r2SCAN+rVV10 predicts that In5P3S3 (Pmm2) has a density of 4.39 g/cm³, an energy above competing phases of 42 meV/atom and a cohesive energy of 3.51 eV/atom.

r2SCAN+rVV10 gives KAu2Zn2 (I4/mmm) a density of 8.74 g/cm³, a cohesive energy of 2.59 eV/atom and a states at Fermi level of 0.347 per eV per atom.